First-principles data

At the GGA-PBEsol level, the (100) surface of Fe2AlB2 [P4/mbm] (8.3 Å film) shows a workfunction of 4.97 eV.

According to GGA-PBEsol, the ZnCo4Hf5 (110) surface [P4/mmm] (film thickness 6.7 Å) has a workfunction of 4.12 eV.

In the lab, CrSi (P213) shows a work function of 3.47 eV (298 K). According to DFT-LDA, the (101) face of CrSi (chromium monosilicide) [P4/nmm] (film thickness 10.3 Å) has a workfunction of 4.95 eV.

At the GGA-PBEsol level, the (001) surface of NiCu6 [C2/m] (22.5 Å film) shows a workfunction of 4.62 eV.